Within r²SCAN, Cd-doped 4H-SiC (P6₃mc, 3.0×10²¹ cm⁻³, 6.25% of C sites substituted) (periodic array of neutral dopants, site beside 4 Si (hexagonal), at the undoped r2SCAN lattice, site symmetry 3m, no spin-orbit coupling) (remark: not checked against measurements; the structure may be peculiar to so small a cell; another form is close in energy, and other methods may prefer it) is found to have a computed mean energy of the lowest impurity band in the gap (above the valence band edge) of 0.76 eV, a computed bottom of the lowest impurity band in the gap (above the valence band edge) of 0.32 eV, a computed top of the lowest impurity band in the gap (above the valence band edge) of 1.04 eV, a filling of the lowest impurity band in the gap of 100 %, a share on Cd of the lowest impurity band in the gap of 20 % and a share on Cd's neighbors of the lowest impurity band in the gap of 30 %.

SiC (polytype 4H, P63mc) with 3.8×10²⁰ cm⁻³ of Te impurities at 0.781% occupancy of the C sublattice (periodic array of neutral dopants, site beside 4 Si (hexagonal), at the undoped r2SCAN lattice, site symmetry m, no spin-orbit coupling) was studied in LAK on r2SCAN geometries (remark: not checked against measurements; another form is close in energy, and other methods may prefer it), where its computed mean energy of the lowest impurity band in the gap (above the valence band edge) equals 0.15 eV, its computed bottom of the lowest impurity band in the gap (above the valence band edge) equals 0.00 eV, its computed top of the lowest impurity band in the gap (above the valence band edge) equals 0.34 eV, its filling of the lowest impurity band in the gap equals 100 %, its share on Te of the lowest impurity band in the gap equals 20 % and its share on Te's neighbors of the lowest impurity band in the gap equals 5 %.

Within TASK on r2SCAN geometries, MgZnO₂ (Pmc2₁) with 6.25% Sn substitution for Zn (1.3×10²¹ cm⁻³) (ordered alloy, periodic array of neutral dopants, at the undoped r2SCAN lattice, no spin-orbit coupling) (remark: not checked against measurements) is found to have a computed mean energy of the lowest impurity band in the gap (above the valence band edge) of 0.06 eV, a computed bottom of the lowest impurity band in the gap (above the valence band edge) of 0.01 eV, a computed top of the lowest impurity band in the gap (above the valence band edge) of 0.090 eV, a filling of the lowest impurity band in the gap of 100 %, a share on Sn of the lowest impurity band in the gap of 4 % and a share on Sn's neighbors of the lowest impurity band in the gap of 15 %.

Mg-doped 4H-SiC (P6₃mc, 1.3×10²¹ cm⁻³, 2.78% of C sites substituted) (periodic array of neutral dopants, site beside 4 Si (quasi-cubic), at the undoped r2SCAN lattice, site symmetry 1, no spin-orbit coupling) was studied in LAK on r2SCAN geometries (remark: not checked against measurements; another form is close in energy, and other methods may prefer it), where its computed mean energy of the lowest impurity band in the gap (above the valence band edge) equals 1.56 eV, its computed bottom of the lowest impurity band in the gap (above the valence band edge) equals 1.34 eV, its computed top of the lowest impurity band in the gap (above the valence band edge) equals 1.74 eV, its filling of the lowest impurity band in the gap equals 100 %, its share on Mg of the lowest impurity band in the gap equals 5 % and its share on Mg's neighbors of the lowest impurity band in the gap equals 43 %.